At the PET-OMat-S (machine-learned potential) level, a neutral Zr vacancy (site 1 of 2) in Zr4NbN5 [R-3m] (30-atom cell, from the pure elements) shows an E_form of 2.6 eV.